Calculated properties

formula; system; functional; remark; ¹⁷O NMR quadrupolar coupling parameter C_Q [MHz]
low-density non-crystalline InGaZnO₄ (mass density 5.24 g/cm³); "O atom (bonded to 2 In and 1 Zn; 2.58 Å from the defect) at an O vacancy holding one H (charge -1; as H on metal; the missing O was bonded to 1 In, 1 Ga and 1 Zn; nearest metals Ga at 1.7 Å, Zn at 1.9 Å, Zn at 2.9 Å, In at 3.2 Å and In at 3.6 Å)"; LAK on r2SCAN geometries; "such values missed their lab check; a learned potential made the glass; it may ionize in a larger cell; metals trap two of the electrons, and in HSE06 such forms are almost never as stable as charge +1; the sign means little, as η is near 1"; -4.42